Simulation summary

r²SCAN predicts that a (100) slab of TaW (space group Cmmm, no. 65) (slab thickness = 4.9 Å) (remark: doubtful: it includes the strain energy of another functional's geometry) has a specific surface energy of 3.61 J/m2.